Simulation summary

formula  case  functional  remark  result
Al(CH3)2(ads) on θ-CuAl2(001) (Al-term., 6.8 CH3/nm² preadsorbed)  supercell area of 1.46 nm²  rev-vdW-DF2  the surface itself rearranges; the layer rearranges into a higher form than its reference, and a lower one may exist  shortest bond between an Al atom of the adsorbate and an Al atom of the surface 2.65 Å; largest Al-C bond length inside the adsorbate 1.99 Å; largest C-H bond length inside the adsorbate 1.11 Å
AlCp adsorbed on Al-terminated RuAl(100)  -  rev-vdW-DF2  -  shortest bond between an Al atom of the adsorbate and an Al atom of the surface 2.66 Å; largest Al-C bond length inside the adsorbate 2.32 Å; d(C–C) in the adsorbate 1.42 Å
Al(N(CH3)2)2(Me-amd)/Al3Sc(111) (Al/Sc-terminated)  Me-amd: N,N'-dimethylacetamidinate  rev-vdW-DF2  -  shortest bond between an Al atom of the adsorbate and an Al atom of the surface 3.06 Å; closest Al(ads)–Sc(surf) contact 3.23 Å; closest N(ads)–Al(surf) contact 2.09 Å; closest N(ads)–Sc(surf) contact 2.35 Å; largest Al-N bond length inside the adsorbate 2.02 Å; largest C-N bond length inside the adsorbate 1.48 Å